[HSE06 on r²SCAN geometries] low-density amorphous structure of InGaZnO4 at 5.24 grams per cubic centimetre, O atom (bonded to 1 In and 2 Ga; 3.72 Å from the defect) at interstitial H (charge -1; as a hydroxyl; nearest metals Zn at 2.5 Å, In at 2.5 Å, In at 2.6 Å, Zn at 2.6 Å and In at 3.6 Å) (remark: such values missed their lab check; a learned potential made the glass; metals trap two of the electrons, and in HSE06 such forms are almost never as stable as charge +1; includes a lasting rearrangement of the glass): C_Q(¹⁷O) = -5.56 MHz
[HSE06 on r²SCAN geometries] amorphous Ga-Zn oxide (Ga:Zn = 2:1), O atom (bonded to 3 Ga; 3.12 Å from the defect) at an O vacancy holding one H (charge +1; as H on metal; the missing O was bonded to 3 Ga; nearest metals Ga at 1.8 Å, Ga at 2.0 Å, Ga at 2.3 Å, Ga at 3.3 Å and Zn at 3.4 Å) (remark: such values missed their lab check; a learned potential made the glass): C_Q(¹⁷O) = 5.91 MHz
[r2SCAN] a-In-Zn-O (cation ratio In:Zn = 2:1), O atom (bonded to 3 In and 1 Zn; 3.86 Å from the defect) at an O vacancy holding one H (charge -1; as H on metal; the missing O was bonded to 3 In and 1 Zn; nearest metals Zn at 1.8 Å, In at 1.8 Å, In at 2.2 Å, Zn at 2.9 Å and In at 3.2 Å) (remark: such values missed their lab check; a learned potential made the glass; it may ionize in a larger cell; metals trap two of the electrons, and in HSE06 such forms are almost never as stable as charge +1): C_Q(¹⁷O) = -1.16 MHz, EFG asymmetry parameter η = 0.44
[r2SCAN] a-In–Ga–Zn–O with cation ratio In:Ga:Zn = 3:1:1, O atom (bonded to 4 In and 1 Zn; 3.00 Å from the defect) at an O vacancy (charge 0; the missing O was bonded to 2 In and 2 Zn; nearest metals In at 1.7 Å, Zn at 2.1 Å, In at 2.2 Å, Zn at 2.6 Å and Ga at 3.2 Å) (remark: such values missed their lab check; a learned potential made the glass; the sign means little, as η is near 1): C_Q(¹⁷O) = 2.13 MHz, EFG asymmetry parameter η = 0.97
[LAK on r²SCAN geometries] amorphous In-Ga-Zn oxide (In:Ga:Zn = 4:2:3), O atom (bonded to 3 In and 1 Zn; 3.35 Å from the defect) at an O vacancy holding two H (charge +2; as one H on metal and a hydroxyl; the missing O was bonded to 3 In; nearest metals In at 2.1 Å, In at 2.5 Å, Zn at 2.8 Å, In at 2.9 Å and Zn at 3.4 Å) (remark: such values missed their lab check; a learned potential made the glass): C_Q(¹⁷O) = 2.92 MHz
[r2SCAN] a-Ga-Zn-O (cation ratio Ga:Zn = 1:5), O atom (bonded to 4 Zn at 1.97 to 2.09 Å), sample 1, generated by quenching, no defect introduced (remark: such values missed their lab check; a learned potential made the glass): C_Q(¹⁷O) = 1.42 MHz, EFG asymmetry parameter η = 0.20
[HSE06 on r²SCAN geometries] a-In-Zn-O (cation ratio In:Zn = 1:5), O atom (bonded to 2 In and 2 Zn at 2.05 to 2.26 Å), sample 2, generated by quenching, no defect introduced (remark: such values missed their lab check; a learned potential made the glass): C_Q(¹⁷O) = 3.12 MHz
[HSE06 on r²SCAN geometries] a-In-Ga-O (cation ratio In:Ga = 3:1), O atom (bonded to 2 In and 1 Ga; 3.97 Å from the defect) at an O vacancy (charge 0; the missing O was bonded to 3 In; nearest metals In at 1.7 Å, In at 2.0 Å, In at 2.1 Å, In at 3.7 Å and In at 3.7 Å) (remark: such values missed their lab check; a learned potential made the glass; the structure isn't a minimum in HSE06; it may ionize in a larger cell): C_Q(¹⁷O) = 6.20 MHz